| Crystal | Symmetry | Case | Functional | Remark | Result |
|---|---|---|---|---|---|
| α-Al2O3 | - | N substitutional on O complexed with a Zr substitutional on Al (N_O–Zr_Al), lowest-energy configuration for each charge state | r²SCAN | its two charges lie on unlike sites or axes; not checked against measurements | (+1/0) charge transition level above the VBM 1.41 eV; pressure dependence of the (+1/0) level above E_V, d(E_T − E_V)/dP -2 meV/GPa; linear pressure coefficient of E_CBM − ε(+1/0) 52 meV/GPa |
| GaAl3P4 | P-43m | Nb substitutional on Al (Nb_Al), ordered alloy | G0W0 from r²SCAN + r²SCAN relaxation energies | less sure for a partly filled d or f shell; not converged with the cell's size; not checked against measurements | (+2/+1) charge transition level above the VBM 0.57 eV |
| β-Si3N4 | P63/m | Hf on Si's site next to a vacancy of N, on the N site with 3 Si neighbours at a mean 1.73 Å, net spin 0 μB at charge -1 and 1 μB at charge -2, in a metastable form at charge -2 | HISS | this method missed its lab check | (-1/-2) charge transition level above the VBM 5.62 eV; (-1/-2) charge transition level below the CBM 1.00 eV |
| α-quartz SiO2 | P3221 | C on O's site next to P on Si's site, in its lowest form at each charge | HSE | not checked against measurements | (+1/0) charge transition level above the VBM 3.24 eV; pressure dependence of the (+1/0) level above E_V, d(E_T − E_V)/dP 0 meV/GPa; linear pressure coefficient of E_CBM − ε(+1/0) 105 meV/GPa |
| monoclinic HfO2 | - | N substitutional on O complexed with a Ta substitutional on Hf (N_O–Ta_Hf), 3-coordinate O site, mean O–Hf bond length 2.08 Å, spin-only moments 1 μB (charge +3) and 0 μB (charge +2), charge +2 in a higher-lying local minimum | HSE | one charge is never the lowest (negative U); the pair isn't bound at some charges | (+3/+2) charge transition level above the VBM 1.78 eV; (+3/+2) charge transition level below the CBM 3.94 eV |
| 3C-SiC | F-43m | Ru substitutional on Si (Ru_Si), net spin moment: 1 μB for charge +1, 0 μB for charge 0 | HSE | - | (+1/0) charge transition level above the VBM 0.80 eV; (+1/0) charge transition level below the CBM 1.43 eV |
| AlAs | - | Ti substitutional on Al (Ti_Al), lowest-energy configuration for each charge state | r²SCAN | not checked against measurements | (0/-1) charge transition level above the VBM 1.54 eV; pressure dependence of the (0/-1) level above E_V, d(E_T − E_V)/dP 17 meV/GPa; linear pressure coefficient of E_CBM − ε(0/-1) -37 meV/GPa |
| free-standing ML InSe containing one (NO)_Se center | - | - | r²SCAN+rVV10 + spin-orbit coupling | such values missed their lab check | (0/-1) charge transition level above the VBM 0.92 eV; (0/-1) charge transition level below the CBM 1.13 eV; ε(0/-1) vs. vacuum -5.32 eV |
| Si | - | substitutional S complexed with O at an interstitial site (S_Si–O_i), spin-polarized, total moment 1 μB at charge state +1 and 0 μB at charge state 0, not the lowest-energy structure but a metastable one at charge state 0 | HISS | this method missed its lab check | (+1/0) charge transition level above the VBM 1.36 eV; (+1/0) charge transition level below the CBM 0.07 eV |